Computed values

Crystal & Case & Method & Remark & Result \\
\hline
the (110) twin boundary in MnP-type NiSi & - & r2SCAN meta-GGA & not checked against measurements & separation energy 3.24 J/m^2 \\
reaction SiCl* → Cl* + Si* on Sc/Si-terminated ScSi(010) (axes c < a < b) & - & harmonic transition-state theory on r2SCAN+rVV10//rev-vdW-DF2 & the same calculation in rev-vdW-DF2 missed its lab check on barriers; the program warned about an electronic state & log10 of the backward rate constant in site⁻¹ s⁻¹ at 300 °C and unit coverages 0.5 \\
InCl$_2$⁻ + AsH$_3$ channel of dissociative attachment to InCl$_2$(AsH$_3$) in the gas phase & - & B2GP-PLYP-D3(BJ)//ωB97X-D3(BJ) & not checked against measurements & thermodynamic threshold (T = 0 K) -2.92 eV \\
monoclinic P21/c Hf$_{0.5}$Zr$_{0.5}$O$_2$ & coherent with the (011) plane of the polar phase at +2% biaxial strain, in its own most stable orientation, one SQS supercell (Hf$_{16}$Zr$_{16}$O$_{64}$) & r2SCAN+rVV10 & - & mean net Bader charge of Hf 2.72 e; mean net Bader charge of Zr 2.68 e; mean net Bader charge of O -1.35 e \\